Calculated properties

Crystal  Space group  Theory  Calculated least direct gap [eV]
RuHg₆Ag₁₆LiSi₈O₃₂  P1  hybrid DFT (HSE06)  1.60
K7Na8MoC16  Pm  hybrid DFT (HSE06)  1.67